With r2SCAN, we obtain for BiInO3(111) surface (C2/c, no. 15) a surface energy of 0.74 J/m2.
Calculations on Ta3Te(001) surface (C2/m, no. 12) with r2SCAN yield a surface energy of 0.04 J/m2.
Calculations on CdI2Cl3(01-1) surface (P-1, no. 2) with r2SCAN+rVV10 (remark: may be polar) yield a surface energy of 0.21 J/m2.
Calculations on the (100) surface of NiGa (P213) (no spin) with r2SCAN yield a surface energy of 1.52 J/m2.
With r2SCAN, we obtain for Li3LaAs2(0001) surface (P-3m1, no. 164) a surface energy of 0.58 J/m2.
With r2SCAN+rVV10, we obtain for AlPS4(011) surface (I222, no. 23) a surface energy of 0.12 J/m2.
Calculations on the (21-30) surface of C14 Laves phase NbFe2 (P63/mmc) with r2SCAN yield a surface energy of 2.79 J/m2.
With r2SCAN, we obtain for the (100) surface of LiRh2Al (Fm-3m) a surface energy of 2.05 J/m2.
Calculations on Bi3ScMo2O12(010) surface (C2/c, no. 15) with r2SCAN yield a surface energy of 0.61 J/m2.
Calculations on the (0001) surface of MnFeO3 (R3) with r2SCAN yield a surface energy of 0.96 J/m2.
Calculations on BiO2(110) surface (C2/c, no. 15) with r2SCAN (remark: may be polar) yield a surface energy of 1.06 J/m2.
Calculations on Co6PdPt(102) surface (P4/mmm, no. 123) with r2SCAN yield a surface energy of 2.19 J/m2.
With r2SCAN, we obtain for Sr2AgCdSnBi(01-12) surface (P3m1, no. 156) a surface energy of 0.58 J/m2.
With r2SCAN+rVV10, we obtain for the (0001) surface of GaSnSb (P63/mmc) a surface energy of 0.75 J/m2.
With r2SCAN+rVV10, we obtain for RbInO2(101) surface (I-42d, no. 122) a surface energy of 0.95 J/m2.
With r2SCAN, we obtain for Rh2RuO6(110) surface (P42/mnm, no. 136) a surface energy of 1.40 J/m2.
With r2SCAN+U, we obtain for CrF3(01-12) surface (R-3c, no. 167) a surface energy of 0.99 J/m2.
With r2SCAN, we obtain for the (104) surface of Au2Ga3Al (P4/mmm) a surface energy of 0.86 J/m2.
With r2SCAN, we obtain for Co3Se4(111) surface (C2/c, no. 15) a surface energy of 0.62 J/m2.
Calculations on the (100) surface of Na2HgTe2 (I-42d) with r2SCAN+rVV10 yield a surface energy of 0.35 J/m2.
With r2SCAN, we obtain for willemite-II Si3N4(332) surface a surface energy of 2.99 J/m2. In the lab, Si3N4 (phase not stated) shows a mean surface energy of 1.8 J/m² (clean powder).
Calculations on the (210) surface of HfMnAs (Pnma) with r2SCAN yield a surface energy of 1.38 J/m2.
Calculations on Li2VMo3N6(11-20) surface (P63/mcm, no. 193) with r2SCAN yield a surface energy of 2.39 J/m2.
With r2SCAN, we obtain for Ni9Ge(101) surface (P4/mmm, no. 123) a surface energy of 2.48 J/m2.
Calculations on BaTi18N18(001) surface (P4/mmm, no. 123) with r2SCAN yield a surface energy of 0.37 J/m2.
Calculations on LiFeCr4S8(311) surface (F-43m, no. 216) with r2SCAN yield a surface energy of 0.78 J/m2.
With r2SCAN, we obtain for KLaAg6Sc3TaO12(11-20) surface (P312, no. 149) a surface energy of 0.68 J/m2.
Calculations on the (21-31) surface of Y2Mn3Al (R-3m) with r2SCAN yield a surface energy of 1.47 J/m2.
With r2SCAN, we obtain for Co3NiAlSi3(10-2) surface (P21, no. 4) (spin-unpolarized) a surface energy of 2.18 J/m2.
Calculations on MgBe3SiP4(21-30) surface (P63mc, no. 186) with r2SCAN (remark: perhaps lowered by a distortion) yield a surface energy of 0.88 J/m2.
With r2SCAN, we obtain for La6Gd2O11(0001) surface (P63/mmc, no. 194) a surface energy of 0.55 J/m2.
Calculations on the (111) surface of TiMnFeAl (F-43m) with r2SCAN yield a surface energy of 2.13 J/m2.